Calculated properties

HSE06 ΔSCF on r²SCAN geometries run on antiferrodistortive SrTiO3, substitutional fluorine impurity at the oxygen site, charge +1, on the O site with 2 Ti at 1.96 Å and 4 Sr at 2.67 to 2.85 Å, atom: Sr with 11 O at 2.66 to 2.86 Å and 1 F at 2.67 Å, 2.7 Å from the defect (remark: such values missed their lab check, which had only other elements) finished: Sr 3d binding energy shift with respect to the pristine bulk = 0.13 eV